{"formula": "ScBN2", "sg": "Cm", "case": "+1.6% biaxial strain in the (100) plane", "xc": "PBEsol", "volume [A^3/atom]": 9.7}
{"formula": "intermetallic AgCu2Al", "sg": "R3m, rhombohedral", "xc": "EAM (force field)", "volume [A^3/atom]": 14.6}
{"formula": "potassium lanthanum zirconium oxide KLaZr2O6", "sg": "Amm2, orthorhombic", "xc": "MACE-MPA-0 (machine-learned potential)", "volume [A^3/atom]": 14.7}
{"formula": "intermetallic LiPtCd2", "sg": "Fm-3m, cubic", "xc": "SCAN", "volume [A^3/atom]": 16.8}
{"formula": "hafnium zirconium oxide HfZrO4", "sg": "Pc, monoclinic", "case": "under uniaxial strain of +1.5% in the [001] direction", "xc": "PET-OMat-S (machine-learned potential)", "volume [A^3/atom]": 11.9}
{"formula": "Cd3S2Se", "sg": "P-3m1", "xc": "PBEsol", "volume [A^3/atom]": 20.6}
{"formula": "HfZrAs2P2", "sg": "Pm", "xc": "PBE", "volume [A^3/atom]": 17.9}
{"formula": "lead tin titanium oxide Pb2SnTiO6", "sg": "R3m, rhombohedral", "xc": "WC", "volume [A^3/atom]": 13.1}